NiRh4 (I4/m) (under an applied pressure of 2.5 GPa) was studied in MACE-MPA-0 (machine-learned potential), where its lowest zone-centre optic mode frequency (negative when imaginary) equals 134.1 cm-1.
SrCu4P2 (R-3m) was studied in HISS, where its electronic density of states near the Fermi level (within about 0.2 eV) equals 0.069 states/eV per atom.
AlNi2Mg (P4/mmm) was studied in DFT (LDA), where its V/N equals 12 Å³/atom.
Within DFT-HSE06, ZrMgTeO6 (P312) (+2% isotropic strain within the (11-20) plane) (remark: without LO-TO splitting) is found to have a highest-frequency Γ mode without LO–TO splitting of 693 cm-1.
Within DFT (LDA), BeAl2SiN4 (I-42m) is found to have a conduction-band effective mass of 0.37 mₑ.
TaZr3CN3 (Amm2) was studied in DFT-HSE06 (remark: doubtful: it includes the strain energy of another functional's geometry), where its heat of formation equals -1.5 eV atom⁻¹.
TiGaB (P-6m2) was studied in MACE-MPA-0 (machine-learned potential), where its shear modulus (VRH average) equals 110.2 GPa, its Hill Young's modulus EH equals 265.9 GPa, its C11 equals 404.1 GPa, its C12 equals 168.3 GPa, its C13 equals 78.30 GPa and its C33 equals 138.2 GPa.
Experiment gives Cu2GeS3 (tetragonal) a density of 4.46 g/cm³ (experimental, not X-ray). Within DFT-r2SCAN, Cu2GeS3 (P31m) is found to have a theoretical density of 4.428 g/cm³, a mean nearest-neighbour distance of 2.234 angstrom, an a of 6.455 angstrom, a c of 6.150 angstrom and an average nearest-neighbor distance at the 4-coordinate S site of 2.294 angstrom.